Calculated properties

## Au₆MgBa₁₂ in Im3̄
r²SCAN results
mean Bader basin volume (Ba): 39.4 Å³
mean Bader basin volume (Mg): 74.4 Å³
mean Bader basin volume (Au): 42.7 Å³